Compound, System, Method, Remark, IIR per cell (E ⊥ surface) [km/mol]
OH-terminated α-cristobalite SiO2(101) with 4.9 single Si-OH groups per nm², "band of the bend of OH bonded to Si (mixed with the motion of the slab's own bonds; the lower in wavenumber of 2 such; one mode per cell) at the reacting site before the step O-SiH2I* + H2O → O-SiH2(OH)* + HI (earlier: SiH2I2 binds at O-H and loses I as HI), cell area 1.6 nm²", r2SCAN+rVV10, "not checked against measurements; less sure, as it couples to atoms that were held", 4.9